Simulation summary

[HSE06] N_O in amorphous In-Ga-Zn-O (In:Ga:Zn = 1:1:2), at an O site originally bonded to Ga at 1.79 Å, Ga at 1.85 Å, Zn at 1.94 Å (remark: a learned potential made the glass; not checked against measurements, and a related check on crystals missed; the RPA puts such levels lower in energy; one site in one model): transition level below conduction band (+1/-1) = 0.89 eV
[DD-PBE0] F_O in amorphous In-Ga-Zn-O (In:Ga:Zn = 2:1:1), at an O site originally bonded to Ga at 1.83 Å, Ga at 1.88 Å, In at 2.12 Å (remark: a learned potential made the glass; not checked against measurements; one site in one model): transition level below conduction band (+1/-1) = -0.51 eV